Simulation summary

1. alpha-PbO2-type MgH2: TM hole effective mass (harmonic mean over directions) 1.195 m0
2. Ba2PbMoO6 in I4/m: optB88-vdW hole effective mass (harmonic mean over directions) 0.386 m0
3. CS2 in P4_2/mnm, P = 6 GPa: r2SCAN+rVV10 (remark: doubtful) hole effective mass (harmonic mean over directions) 0.572 m0
4. C6H4BBrO2 in C2/c, -2.25% equibiaxial strain in (001), other strain components zero: r2SCAN+D3(BJ) (remark: doubtful) hole effective mass (harmonic mean over directions) 2.866 m0